First-principles data

silicon disulfide (SiS2) in P21/c | HSE06 | theoretical bandgap energy: 4.1 eV
Mg2PtO4 in P4322 | HSE06 | theoretical bandgap energy: 3.7 eV
Ba2CrNbO6 in P63/mmc | HSE06 | theoretical bandgap energy: 3.2 eV
CaSb2Te4 in R-3m | r2SCAN+rVV10 | theoretical bandgap energy: 0.7 eV
Na3AlAs2 in Ibam | HSEsol | theoretical bandgap energy: 1.6 eV
Ba5Mg4Zn4 in I4/m | r²SCAN | theoretical bandgap energy: 0.0 eV
Dy2VO5 in P21/c | r2SCAN+U (remark: 4f levels left out) | theoretical bandgap energy: 1.4 eV
Ba4Ta2O9 in P-6 | r2SCANh | theoretical bandgap energy: 4.9 eV